hexagonal SnHgYb in P6_3mc, No. 186, -2% biaxial strain parallel to (0001) by r2SCAN+SOC (remark: doubtful) => density of states N(E) averaged over approximately EF ± 0.2 eV 1.933 states/eV per atom
SrMg2InSn in I4mm, +3.6% shear strain between [110] and [001] by HSE06 => density of states N(E) averaged over approximately EF ± 0.2 eV 0.221 states/eV per atom, strain-induced change in total energy 3.906 meV atom⁻¹, shear stress τ 1.228 GPa
hexagonal Co3ScB2 in P6/mmm, No. 191, uniaxially strained by +2% along [11-20] by r²SCAN => density of states N(E) averaged over approximately EF ± 0.2 eV 0.510 states/eV per atom, strain-induced change in total energy 3.596 meV atom⁻¹, axial stress under uniaxial loading (tensile positive) 5.720 GPa
Mo4AlGeC2 in P-6m2 by r²SCAN => density of states N(E) averaged over approximately EF ± 0.2 eV 0.540 states/eV per atom